Formula & Symmetry & Functional & avg. Bader charge (Ca) [e] & avg. Bader charge (La) [e] & avg. Bader charge (Pd) [e] & avg. Bader charge (Pt) [e] \\
\hline
CaLaPdPt & Amm2 & DFT-r2SCAN & 1.37 & 1.45 & -1.25 & -1.57 \\